First-principles data

H-adsorbed Cu(110) (θ = 5.6 H/nm², initially adsorbate-free surface), removal of one surface atom as Cu(g), 0.72 nm² cell; rev-vdW-DF2//r2SCAN+rVV10 (remark: not checked against measurements; an upper bound); ΔE_removal at the most favorable site found, with any ligands drawn from the surface: 3.89 eV
monolayer MoS2, after adsorbing 11.5 Cl per nm², removal of one surface atom as SCl2(g), 1.40 nm² cell; RPBE//r2SCAN+rVV10 (remark: not checked against measurements; a rebuilt layer, which a real surface needn't reach; an upper bound); ΔE_removal at the most favorable site found, with any ligands drawn from the surface: -0.11 eV
initially clean amorphous HfO2 after adsorption of 7.5 HCl/nm², removal of one surface atom as HfCl4(g), 1.20 nm² cell; r2SCAN+rVV10 (remark: not checked against measurements; a rebuilt layer, which a real surface needn't reach; an upper bound; one patch of a glass that a learned potential made); ΔE_removal at the most favorable site found, with any ligands drawn from the surface: 1.28 eV
OH/H-terminated Si(100)-(2×1), one OH and one H per dimer, with the OH groups all on one side of the row, removal of one surface atom as SiH(g), 1.18 nm² cell; RPBE//r2SCAN+rVV10 (remark: not checked against measurements; an upper bound); ΔE_removal at the most favorable site found, with any ligands drawn from the surface: 5.98 eV
initially bare Si0.5Ge0.5(100), with buckled dimers (p(2×2)), after adsorbing 0.8 HCl per nm², removal of one surface atom as SiCl(g), 1.23 nm² cell; HSE06//r2SCAN+rVV10 (remark: not checked against measurements; an upper bound; one random arrangement of the alloy); ΔE_removal at the most favorable site found, with any ligands drawn from the surface: 5.46 eV
initially clean (0001) facet of α-phase Al2O3 with HCl adsorbed to a surface density of 5.1 × 10¹⁴ molecules/cm², removal of one surface atom as H2O(g), 1.37 nm² cell; HSE06//r2SCAN+rVV10 (remark: not checked against measurements; an upper bound); ΔE_removal at the most favorable site found, with any ligands drawn from the surface: 2.21 eV
initially uncovered monoclinic-phase ZrO2 (-111) facet following adsorption of 6.8 HF per square nanometre, removal of one surface atom as ZrF4(g), 1.33 nm² cell; r2SCAN+rVV10 (remark: not checked against measurements; a rebuilt layer, which a real surface needn't reach; an upper bound); ΔE_removal at the most favorable site found, with any ligands drawn from the surface: 6.85 eV
I-adsorbed Al(110) (θ = 8.9 I/nm², initially adsorbate-free surface), removal of one surface atom as AlI2(g), 0.90 nm² cell; r2SCAN+rVV10 (remark: not checked against measurements; a rebuilt layer, which a real surface needn't reach; an upper bound); ΔE_removal at the most favorable site found, with any ligands drawn from the surface: 2.24 eV